When the reaction Ge-Ge + HCl → Ge-Cl + H-Ge of one molecule with one Ge-Ge bond in amorphous GeSe (at one 2.52 Å bond picked as typical, with the attacked Ge bonded to 4 Ge, and the leaving Ge to 2 Se and 2 Ge at angles of 85°, 114° and 120° to the bond, at the transition state) is calculated with r2SCAN+rVV10 (remark: a learned potential made the glass; other bonds change too), the imaginary wavenumber with the rest of the glass held still is 811 cm-1, the distance from the attacked Ge to the leaving Ge is 2.98 Å, the distance from the attacked Ge to the molecule's Cl is 3.11 Å, the distance from the molecule's Cl to the transferred H is 1.77 Å and the distance from the leaving Ge to the transferred H is 1.90 Å.

We ran r2SCAN+rVV10 on the reaction P=O + HCl → P(Cl)-OH of one molecule with one P=O bond in borophosphosilicate glass (Si28B6P4O75, B:P:Si = 3:2:14) (at one 1.45 Å bond picked as typical, with the attacked P bonded to O at 1.45, O at 1.57, O at 1.57 and O at 1.58 Å, and the double bond's O to 1 P, at the transition state) (remark: the glass is a bond-switching model) and found that its imaginary wavenumber with the rest of the glass held still is 18 cm-1, its distance from the attacked P to the double bond's O is 1.62 Å, its distance from the attacked P to the molecule's Cl is 2.18 Å, its distance from the molecule's Cl to the transferred H is 2.28 Å and its distance from the double bond's O to the transferred H is 0.97 Å.